First-principles data

- orthorhombic TaZrB2 in Amm2, No. 38: r2SCAN meta-GGA nearest neighbours (B–B) 1.86 Å, nearest neighbours (Ta–B) 2.40 Å, nearest neighbours (Zr–B) 2.50 Å
- Mo2NiPt in Pmmn: r2SCAN meta-GGA shear modulus 106 GPa, Young's modulus 282 GPa, Poisson ratio 0.33, density 13.2 g/cm³, hydrostatic bulk modulus 277 GPa, universal anisotropy index 0.62